| formula | symmetry | method | result |
|---|---|---|---|
| Ti6MoCo5 | Immm | r2SCAN meta-GGA | average Bader charge of Ti 1.28 e; average Bader charge of Mo -1.20 e; average Bader charge of Co -1.30 e |
| AcKTe$_2$ | R$\bar{3}$m | r²SCAN+rVV10 | average Bader charge of K 0.80 e; average Bader charge of Ac 1.92 e; average Bader charge of Te -1.36 e |
| Pd6GaAl | P4/mmm | r2SCAN meta-GGA | average Bader charge of Pd -0.41 e; average Bader charge of Ga 0.68 e; average Bader charge of Al 1.79 e |
| Al$_2$Y$_5$Ge | I4/mcm | r2SCAN meta-GGA | average Bader charge of Y 1.32 e; average Bader charge of Al -2.03 e; average Bader charge of Ge -2.38 e |